First-principles data

Formula	Case	Method	Remark	Isotropic part of the ⁷⁵As hyperfine interaction [MHz]	⁷⁵As dipolar hyperfine coupling A$_{dip}$ (A∥ = A$_{iso}$ + 2A_dip) [MHz]
GaAs	Ti replacing Ga, charge -1, spin 1, about Td symmetry, nucleus: As with 3 Ga at 2.42 to 2.43 Å and 1 Ti at 2.54 Å, 2.54 Å from the atom with the most spin, mean of 4 alike	r2SCAN on HSE06 geometries	the isotropic part lacks core polarization; in a test radical the isotropic part was over 25% off the all-electron value	-41.5	-2.25